Simulation summary

CdSnAs2 (Cm) / MS-B86bl (remark: doubtful: it includes the strain energy of another functional's geometry) / formation energy: -0.06 eV/atom; vs experiment: CdSnAs2 (I-42d): formation enthalpy -60.7 kJ/mol
VFeGa (I4mm) / DFT-PBEsol / formation energy: -0.25 eV/atom
Bi2CN2O2 (P-3m1) / MACE-MPA-0 (machine-learned potential) / formation energy: -0.63 eV/atom
RuIr4Ni5 (P3m1) / hybrid DFT (HSE06) (remark: doubtful: it includes the strain energy of another functional's geometry) / formation energy: 0.05 eV/atom